First-principles data

When Li2ZnS2 (P3m1, no. 156) is calculated with r²SCAN, the energy of formation is -1.26 eV per atom.